Calculated properties

Task: estimate the r2SCAN meta-GGA result for O-deficient site (V_O) with added Cl close to the a-La2O3/a-SiO2 interface (z = 0.5 Å into amorphous La2O3, with z = 0 at interface 1) (remark: one site in one model; includes a wider rearrangement of the stack; its depth differs with its charge; the same calculation in HSE06 missed its lab check).
Answer: transition level above valence band of amorphous La2O3 (+1/-1) 2.43 eV

Task: estimate the HSE06 hybrid DFT result for V_O near the a-La2O3/a-HfO2 interface (distance to interface 1 = 4.9 Å, in a-La2O3, La coordination number 4) (remark: one site in one model; the defect moves or rebonds away from this site; not converged with the cell's size; a lower structure may be missing; this method missed its lab check).
Answer: transition level above valence band of amorphous La2O3 (+2/+1) 3.69 eV, transition level below conduction band of amorphous La2O3 (+2/+1) 1.03 eV, transition level above valence band of amorphous HfO2 (+2/+1) 4.40 eV and transition level below conduction band of amorphous HfO2 (+2/+1) 1.15 eV